Calculated properties

crystal & symmetry & case & functional & remark & result \\
\hline
orthorhombic Al₂Cs₂Si₃O₁₀ & Fdd2 & (010) facet, top layer AlO, then O & r²SCAN & - & E_surf 0.81 J/m2 \\
wurtzite-derived ZnSiN₂ & - & chromium atom occupying a zinc lattice site & r2SCAN with HSE06 band edges & further charges may be stable & E(2+/+) - E_VBM 1.15 eV; E_CBM - E(2+/+) 3.71 eV; E(+/0) - E_VBM 2.57 eV; E_CBM - E(+/0) 2.29 eV; E(0/-) - E_VBM 3.97 eV; E_CBM - E(0/-) 0.89 eV \\
K2TiF6 & P-3m1 & (01-11) surface, ending in 2 F over F, from the bulk band edges & HSE & - & E_vac − E_CBM 3.41 eV \\
monoclinic MnCr₃Zr₂ & C2/m & (110) facet, top layer Zr, then Cr and, on the other side, top layer Cr₂Mn, then Zr & r²SCAN & - & average surface energy of the two slab faces 2.03 J/m2; average isotropic surface stress (positive = tensile) 0.1 N/m \\
double perovskite CrMn₂SbO₆ & - & (010) facet, top layer 2 O, then MnO, from the bulk band edges & r2SCAN+U & - & E_vac − E_CBM 3.18 eV \\
monoclinic Sn₂TeSe₆ & C2/m & tin on the tellurium site, growth conditions most conducive to defect formation & r2SCAN+rVV10 with HSE06 band edges & further charges may be stable & defect formation energy of the 0 charge state for E_F at the valence band edge 0.07 eV \\
orthorhombic AlAuNd & Pnma & (101) facet, top layer Nd, then NdAu & r²SCAN & - & mean tensile surface stress (τ_11 + τ_22)/2 0.8 N/m \\
Na14Cd2O9 & P-3 & Na on Cd's site & r2SCAN with HSE06 band edges & further charges may be stable & no-phonon line energy for electron trapping by the defect in charge state 0 1.34 eV; relaxation energy for electron capture in charge state 0 0.73 eV; average phonon energy for electron capture in charge state 0 40 meV; S (Huang–Rhys, lower bound) for e⁻ capture at q = 0 18.5; classical electron capture barrier ΔE_b (initial charge 0) 0.13 eV; peak emission energy E_em for electron capture at charge 0 (if radiative) 0.61 eV \\
cubic InP & F-43m & defect pair of an oxygen atom occupying a phosphorus lattice site and a magnesium atom occupying an indium lattice site & HSE & - & association energy (Mg_In[-] + O_P[+] → (Mg_In–O_P)[0], positive if bound) 0.91 eV \\
AgSb & Cmcm & - & r2SCAN+rVV10 & - & area-normalized exfoliation energy 48.3 meV Å⁻²; exfoliation energy 152 meV atom⁻¹; monolayer DOS at E_F 0.31 per eV per atom; work function of the layer 4.57 eV; out-of-plane distance between a layer's outermost nuclei 4.60 Å \\
hexagonal Bi₃Th₅ & P6₃/mcm & (0001) facet, top layer Th₃Bi₃, then 2 Th & r2SCAN+rVV10 & - & E_vac − E_F 3.51 eV \\
4H-SiC & P6₃mc & zirconium atom occupying a silicon lattice site, 2a site (0, 0, 0), most favorable growth conditions for the defect & r2SCAN with HSE06 band edges & - & defect formation energy at mid-gap 3.26 eV \\